Computed values

1. Co (space group Fm-3m), adsorbed atomic F on the (111) surface, fcc-hollow adsorption of F midway between close-packed steps (type B, triangular microfacet), 3-fold coordinated by terrace Co, F–F spacing 7.3 Å in the step direction, unreconstructed vicinal (332) with 11.3 Å terraces: DFT-PBEsol (remark: not checked against measurements) energy relative to its best terrace site 0.05 eV
2. NH2/NH-terminated β-Si3N4(0001) (6.0 NH2/nm², 6.0 NH/nm²), etch step (*N)2(*NH)Ti(NH2) + HCl(g) → (*N)2(*NH)TiCl + NH3(g) (HCl replacing NH2; Ti in place of the reacting Si atom), cell area 1.50 nm²: HSE06-D3(BJ)//r2SCAN+rVV10 with a ωB97M-V cluster correction (remark: r2SCAN+rVV10 missed its lab check on barriers; a higher saddle may lie on the way; the saddle covers only a later part of the step) activation barrier (from the start of the path) 0.13 eV, transition-state energy (relative to the separated reactants) -1.28 eV, overall barrier (largest rise from any state to a later one, desorption included) 0.14 eV
3. TiAlN2 (space group I41/amd), Pd at the Al position (Pd_Al), alloy with an ordered atomic arrangement: DFT (r2SCAN) Bader charge of Pd 0.20 e, magnetic moment of Pd 0 μB, relaxation volume 8.1 Å³, shortest Pd-N distance 2.01 Å
4. clean m-HfO2(001), etch step *HfF2 + HF(g) → *HfF2-F + H (on 1 O), where F is shared with Hf (HF splitting its H-F bond; once the site has reacted with 2 HF), 1.06 nm² supercell: r2SCAN+rVV10 (remark: the saddle covers only a later part of the step; the saddle may be that of another motion; the surface is metastable, as it has a lower form) zero-point correction to the activation barrier (from the adsorbed state) 0.03 eV, zero-point correction to the transition-state energy (relative to the separated reactants) 0.09 eV
5. an adlayer of AlCl on Al/Cu-terminated θ-CuAl2(101), 1.41 nm² cell: optB88-vdW//rev-vdW-DF2 (remark: not checked against measurements; lies above a mixture of thinner and denser layers in rev-vdW-DF2) mean adsorption energy per adsorbate (negative if bound) (2.8 per nm²) -1.86 eV
6. unpassivated ZrN(100) surface, etch step *NH2 + *NH → *N + NH3(g) (NH3 forming from NH2 and a neighbouring NH; once the site has reacted with 3 HCl), 1.36 nm² supercell: r2SCAN+rVV10 (remark: its electronic state is in doubt; the saddle covers only a later part of the step) N-H distance at the transition state (a bond that the reaction forms) 1.41 Å, N-H distance at the transition state (a bond that the reaction breaks) 1.23 Å, N-Zr distance at the transition state (a bond that the reaction breaks, shorter of two) 2.27 Å, N-Zr distance at the transition state (a bond that the reaction breaks, longer of two) 3.97 Å, lower bound on the transition state's imaginary frequency 1148 cm-1
7. a-Ga-Zn-O (cation ratio Ga:Zn = 5:1), O atom (bonded to 1 Ga and 2 Zn; 2.90 Å from the defect) at an O vacancy holding two H (charge 0; as two H on metals; the missing O was bonded to 2 Ga and 1 Zn; nearest metals Ga at 1.7 Å, Ga at 1.9 Å, Zn at 2.0 Å, Ga at 3.0 Å and Ga at 3.2 Å): DFT (r2SCAN) (remark: not checked against measurements; a learned potential made the glass; with the core hole its sign may differ) initial-state O 1s binding-energy shift (relative to its element's mean in the defect-free film) -0.70 eV, initial-state O 1s binding-energy shift (relative to the same atom without the defect) -0.09 eV
8. Al2O3(s) (space group R-3c), etch reaction 1/2 Al2O3(s) + 3 HCl(g) + 2 N2H4(g) → AlCl3(N2H4)2(g) + 1.5 H2O(g): rev-vdW-DF2//r2SCAN+rVV10 (remark: only r2SCAN+rVV10 has a lab check's verdict) overall reaction energy per atom removed -1.34 eV
9. VN (space group P-6m2), Ir on V's site: PBEsol on r2SCAN geometries (remark: not checked against measurements) solution energy (against bulk Ir and bulk V) 5.02 eV
10. Si on C's site near the interface of Al2O3 on 4H-SiC(0001), 5.8 Å into the 4H-SiC from interface 2, the C face, (000-1), of 4H-SiC against Al2O3, at a site bonded to 4 Si: TASK (remark: one site in one model; the same calculation in HSE06 missed its lab check) transition level above valence band of 4H-SiC (+1/0) 0.08 eV
11. SiC (space group P63mc), W on Si's site at the Si core of the basal 90° Shockley partial, 4H polytype, Burgers vector 1/3⟨1-100⟩, line along ⟨11-20⟩, glide plane (0001), core structure: glide set, with the single-period reconstruction, one defect per 12.3 Å of line: DFT (r2SCAN) (remark: not checked against measurements) transition level above the bulk valence band (+1/0, at the core) 1.18 eV, transition level above the bulk valence band (0/-1, at the core) 1.70 eV, transition level above the bulk valence band (+2/+1, in the bulk) 0.76 eV, transition level above the bulk valence band (+1/0, in the bulk) 1.34 eV
12. Si dangling bond (backed by two O and one Si) with P in place of the Si near the interface of SiO2 on Si(111), 1.4 Å into the a-SiO2 from interface 1: hybrid DFT (HSE06) (remark: one site in one model; shallow levels aren't counted) stable charge across the gap of Si 0.00 e
13. gaseous Mo(N(CH3)2)(SiH3O)Cl4: ωB97X-V dipole moment 7.06 D
14. α-cristobalite SiO2(101) with 4.9 single silanols per nm², reaction O-AlH2(NEtMe2)* + H2O → O-AlH(OH)(NEtMe2)* + H2 (co-reactant's ligand exchange; following O-H* + AlH3(NEtMe2) → O-AlH2(NEtMe2)* + H2; the grafted Al is bonded to one O of the surface), 1.63 nm² cell: transition-state theory on RPBE//r2SCAN+rVV10 (remark: r2SCAN+rVV10 missed its lab check on barriers) log10 of the rate of crossing the barrier in s⁻¹ (from the gas at 1 Torr, per free site, 100 °C) -4.0, log10 of the rate of crossing the barrier in s⁻¹ (from the gas at 1 Torr, per free site, 200 °C) -2.9, log10 of the rate of crossing the barrier in s⁻¹ (from the gas at 1 Torr, per free site, 300 °C) -2.1, log10 of the rate of crossing the barrier in s⁻¹ (from the gas at 1 Torr, per free site, 400 °C) -1.6, log10 of the rate constant of crossing the barrier in s⁻¹ (from the adsorbed state, 100 °C) 2.3, log10 of the rate constant of crossing the barrier in s⁻¹ (from the adsorbed state, 200 °C) 4.3
15. TiF4 adsorbed on Al-terminated γ-TiAl(110) precovered with 6.6 C2H5 per nm², supercell area of 1.37 nm²: rev-vdW-DF2 (remark: this method missed its lab check on clean surfaces; the surface itself rearranges; the layer rearranges into a higher form than its reference, and a lower one may exist; may include a further rebuilding of the surface) adsorption energy (negative if bound) -0.12 eV, change in adsorption energy from the clean surface (positive if weaker) 2.38 eV
16. near-interface N_O plus H in an a-HfO2/a-In2O3 stack, 0.6 Å into the a-In2O3 from interface 1: hybrid DFT (HSE06) (remark: one site in one model; the passivant doesn't stay bonded at the defect; its depth differs with its charge; this method missed its lab check) isotropic N-14 hyperfine coupling of the atom with the most spin (charge state +5) 16.7 MHz